DFT results

crystal	space group	method	bulk modulus B<sub>0</sub> [GPa]
SrBi2O6	P-31m	r2SCAN+rVV10	86